Crystal  Case  Theory  Remark  Solute binding energy at the most stable site relative to a substitutional site in bulk Ru, negative if bound [eV]
hcp Ru (11-23)[1-100] symmetric tilt grain boundary containing Ge  solute coverage of one atom per 0.83 nm²  RPBE  the same calculation in r2SCAN missed its lab check  -1.00